Simulation summary

[PBE0-D3(BJ)//ωB97X-D3(BJ)] exchange reaction CuI(g) + Al(C₂H₅)₃(g) → Cu(C₂H₅)(g) + Al(C₂H₅)₂I(g) (remark: not checked against measurements): reaction enthalpy at 298 K = 16.8 kJ/mol
[PW6B95-D3(BJ)//ωB97X-D3(BJ)] exchange reaction MoH(O)₂I(g) + SiH₄(g) → MoH₂(O)₂(g) + SiH₃I(g) (remark: not checked against measurements): reaction enthalpy at 298 K = 77.4 kJ/mol
[r2SCAN-D4//ωB97X-D3(BJ)] exchange reaction Ti(CH₃)₃I(g) + Al(CH₃)₃(g) → Ti(CH₃)₄(g) + Al(CH₃)₂I(g) (remark: not checked against measurements): reaction enthalpy at 298 K = 30.6 kJ/mol
[r2SCAN-D4//ωB97X-D3(BJ)] the gas-phase protolysis WBr3F2 + HF → WBr2F3 + HBr (remark: the same calculation in ωB97M-V missed its lab check on transition metals' reaction enthalpies; strong spin-orbit coupling is left out): reaction enthalpy at 298 K = -6.1 kJ/mol
[PBE0-D3(BJ)//ωB97X-D3(BJ)] the gas-phase protolysis WH2F4 + H2 → WH3F3 + HF (remark: the same calculation in ωB97M-V missed its lab check on transition metals' reaction enthalpies): reaction enthalpy at 298 K = 70.6 kJ/mol
[CCSD(T)//ωB97X-D3(BJ)] exchange reaction SiBr₄(g) + In(CH₃)₃(g) → SiBr₃CH₃(g) + In(CH₃)₂Br(g) (remark: not checked against measurements): reaction enthalpy at 298 K = -115.6 kJ/mol
[PW6B95-D3(BJ)//ωB97X-D3(BJ)] the gas-phase reaction Mo(MeCp)(CO)(NO) + Si(OH)3(Si(OH)3) → Mo(Si(OH)3)2(MeCp)(CO)(NO), second reactant: a molecular model of an oxygen vacancy, which is an Si-Si bond; surface modeled: silica (remark: not checked against measurements): reaction enthalpy at 298 K = -198.7 kJ/mol
[PBE0-D3(BJ)//ωB97X-D3(BJ)] gas-phase addition W((CH3)3CN)2(N(CH3)2)2 + SiH2Cl2 → W(SiH2ClNC(CH3)3)((CH3)3CN)(N(CH3)2)2Cl (remark: not checked against measurements): reaction enthalpy at 298 K = -62.7 kJ/mol
[PW6B95-D3(BJ)//ωB97X-D3(BJ)] exchange reaction WBr₅(g) + AlH(CH₃)₂(g) → WHBr₄(g) + Al(CH₃)₂Br(g) (remark: not checked against measurements; strong spin-orbit coupling is left out): reaction enthalpy at 298 K = -88.5 kJ/mol
[PBE0-D3(BJ)//ωB97X-D3(BJ)] gas-phase oxidative-addition pathway from Pt(CH₃)₂(CO) + CH₃OH to PtH(CH₃O)(CH₃)₂(CO) (remark: the same calculation in ωB97M-V missed its lab check on transition metals' reaction enthalpies; a species has a lower, rearranged form; the path may end in a higher isomer of the product): reaction enthalpy at 298 K = 49.7 kJ/mol
[CCSD(T)//ωB97X-D3(BJ)] exchange reaction Al(CH₃)₂Cl(g) + SiCl(CH₃)₃(g) → Al(CH₃)Cl₂(g) + Si(CH₃)₄(g) (remark: not checked against measurements): reaction enthalpy at 298 K = -46.3 kJ/mol
[r2SCAN-D4//ωB97X-D3(BJ)] the gas-phase ligand exchange AlF3 + Al(N(CH3)2)3 → Al(N(CH3)2)F2 + Al(N(CH3)2)2F (remark: not checked against measurements): reaction enthalpy at 298 K = -25.8 kJ/mol
[PBE0-D3(BJ)//ωB97X-D3(BJ)] the gas-phase abstraction Ti(CH3)Cl3 + Cl → Ti(CH2)Cl3 + HCl (remark: the same calculation in ωB97M-V missed its lab check on transition metals' reaction enthalpies): reaction enthalpy at 298 K = -19.9 kJ/mol
[PBE0-D3(BJ)//ωB97X-D3(BJ)] the gas-phase oxidative addition Rh(CH2CHCH2)(CO)2 + CH4 → RhH(CH2CHCH2)(CH3)(CO)2 (remark: the same calculation in ωB97M-V missed its lab check on transition metals' reaction enthalpies; a species has a lower, rearranged form): reaction enthalpy at 298 K = 116.8 kJ/mol
[CCSD(T)//ωB97X-D3(BJ)] homogeneous gas-phase protolytic reaction between IrClF₅ and HCl producing IrCl₂F₄ and HF (remark: the same calculation in ωB97M-V missed its lab check on transition metals' reaction enthalpies; strong spin-orbit coupling is left out): reaction enthalpy at 298 K = -41.0 kJ/mol
[ωB97M-V//ωB97X-D3(BJ)] the gas-phase protolysis IrCl(CO)3 + (CH3)2NNH2 → Ir(CH3N(CH3)NH)(CO)3 + HCl (remark: this method missed its lab check on transition metals' reaction enthalpies): reaction enthalpy at 298 K = 77.1 kJ/mol, Gibbs energy of reaction at 100 °C and 1 bar = 88.8 kJ/mol, Gibbs energy of reaction at 200 °C and 1 bar = 92.5 kJ/mol, Gibbs energy of reaction at 300 °C and 1 bar = 96.0 kJ/mol, Gibbs energy of reaction at 400 °C and 1 bar = 99.5 kJ/mol
[CCSD(T)//ωB97X-D3(BJ)] exchange reaction Al(CH₃)₂Cl(g) + SiH(CH₃)₃(g) → AlH(CH₃)Cl(g) + Si(CH₃)₄(g) (remark: not checked against measurements): reaction enthalpy at 298 K = 1.8 kJ/mol
[r2SCAN-D4//ωB97X-D3(BJ)] the gas-phase ligand exchange CuI + TiCl4 → CuCl + TiCl3I (remark: not checked against measurements): reaction enthalpy at 298 K = 52.4 kJ/mol
[PW6B95-D3(BJ)//ωB97X-D3(BJ)] HfI₄ + HN(CH₃)₂ → Hf(N(CH₃)₂)I3 + HI (protonolysis, gas phase) (remark: the same calculation in ωB97M-V missed its lab check on transition metals' reaction enthalpies): reaction enthalpy at 298 K = 46.6 kJ/mol
[PBE0-D3(BJ)//ωB97X-D3(BJ)] gas-phase protolysis Sc(Me-amd)Cp2 + HCl → ScCp2Cl + HMe-amd, HMe-amd: N,N'-dimethylacetamidine, Me-amd: N,N'-dimethylacetamidinate (remark: the same calculation in ωB97M-V missed its lab check on transition metals' reaction enthalpies): reaction enthalpy at 298 K = -20.8 kJ/mol
[PW6B95-D3(BJ)//ωB97X-D3(BJ)] gas-phase oxidative addition Cu(acac) + N2H4 → Cu(acac)(NH2)2, acac: acetylacetonate (remark: the same calculation in ωB97M-V missed its lab check on transition metals' reaction enthalpies): reaction enthalpy at 298 K = -37.2 kJ/mol
[PBE0-D3(BJ)//ωB97X-D3(BJ)] exchange reaction WH₃(O)F(g) + BH₃(g) → WH₄(O)(g) + BH₂F(g) (remark: not checked against measurements): reaction enthalpy at 298 K = 45.8 kJ/mol
[r2SCAN-D4//ωB97X-D3(BJ)] exchange reaction WH₃Cl₃(g) + AlH₃(g) → WH₄Cl₂(g) + AlH₂Cl(g) (remark: not checked against measurements): reaction enthalpy at 298 K = -52.0 kJ/mol
[PBE0-D3(BJ)//ωB97X-D3(BJ)] homogeneous gas-phase protolytic reaction between WCl₄I₂ and HI producing WCl₃I₃ and HCl (remark: the same calculation in ωB97M-V missed its lab check on transition metals' reaction enthalpies): reaction enthalpy at 298 K = 12.4 kJ/mol
[PBE0-D3(BJ)//ωB97X-D3(BJ)] the gas-phase abstraction Ni(dmap)2 + CH3 → Ni(CH3N(CH3)CH2CH(CH2)O)(dmap) + CH4, dmap: 1-dimethylamino-2-propoxide (remark: the same calculation in ωB97M-V missed its lab check on transition metals' reaction enthalpies): reaction enthalpy at 298 K = -13.0 kJ/mol
[r2SCAN-D4//ωB97X-D3(BJ)] homogeneous gas-phase protolytic reaction between Si(CH₃)₄ and CH₃SH producing Si(CH₃)₃(SCH₃) and CH₄: reaction enthalpy at 298 K = -67.8 kJ/mol
[CCSD(T)//ωB97X-D3(BJ)] exchange reaction PtHF₅(g) + BH₃(g) → PtH₂F₄(g) + BH₂F(g) (remark: not checked against measurements; a large T1 diagnostic; a species has a lower, rearranged form; strong spin-orbit coupling is left out): reaction enthalpy at 298 K = -656.6 kJ/mol
[ωB97M-V//ωB97X-D3(BJ)] the gas-phase protolysis SiH2I2 + CH3SH → SiHI2SCH3 + H2: reaction enthalpy at 298 K = -54.1 kJ/mol, Gibbs energy of reaction at 100 °C and 1 bar = -36.5 kJ/mol, Gibbs energy of reaction at 200 °C and 1 bar = -31.7 kJ/mol, Gibbs energy of reaction at 300 °C and 1 bar = -27.2 kJ/mol, Gibbs energy of reaction at 400 °C and 1 bar = -22.8 kJ/mol
[PW6B95-D3(BJ)//ωB97X-D3(BJ)] the gas-phase ligand exchange Ta((CH3)3CN)(N(CH3)2)3 + Al(CH3)3 → Ta((CH3)3CN)(N(CH3)2)2(CH3) + Al(N(CH3)2)(CH3)2 (remark: not checked against measurements): reaction enthalpy at 298 K = 1.4 kJ/mol
[PBE0-D3(BJ)//ωB97X-D3(BJ)] exchange reaction SiH₂I₂(g) + Al(C₂H₅)₃(g) → SiH₂ICH₂CH₃(g) + Al(C₂H₅)₂I(g) (remark: not checked against measurements): reaction enthalpy at 298 K = -103.0 kJ/mol
[PW6B95-D3(BJ)//ωB97X-D3(BJ)] gas-phase addition Mo((CH3)3CN)2Cl2 + HCl → Mo((CH3)3CNH)((CH3)3CN)Cl3 (remark: not checked against measurements): reaction enthalpy at 298 K = -69.9 kJ/mol
[CCSD(T)//ωB97X-D3(BJ)] exchange reaction TiH₂Br₂(g) + BH₃(g) → TiH₃Br(g) + BH₂Br(g) (remark: not checked against measurements): reaction enthalpy at 298 K = 128.4 kJ/mol